- rhombohedral perovskite LaAlO<sub>3</sub>, Cu<sub>Al</sub>, spin state with total moment 0 μB for defect charge +2 and 1 μB for defect charge +1: HSE06 + one-dimensional multiphonon theory (remark: the spin is unsure; a lower electronic state was found; such values missed their lab check badly, and real capture can be far faster) direct multiphonon capture cross-section at 300 K (hole capture at charge +1) 3.1e-19 cm², direct multiphonon capture cross-section at 150 K (hole capture at charge +1) 2.3e-20 cm², direct multiphonon capture cross-section at 450 K (hole capture at charge +1) 1.2e-18 cm², direct multiphonon capture coefficient at 300 K (hole capture at charge +1) 2.2e-12 cm³/s, activation energy of the capture cross-section near 300 K (hole capture at charge +1) 0.10 eV
- HfZrO<sub>4</sub> (space group Pc), Si<sub>Hf</sub>, spin state with total moment 1 μB for defect charge +1 and 0 μB for defect charge 0: DD-r²SCAN + one-dimensional multiphonon theory with HSE06 coupling (remark: it has rearranged away from the named sites; the host also self-traps holes; from an extrapolated curve; near or past the s-wave limit, so it only shows fast capture; such values missed their lab check badly, and real capture can be far faster) direct multiphonon capture cross-section at 300 K (hole capture at charge 0) 2.1e-14 cm²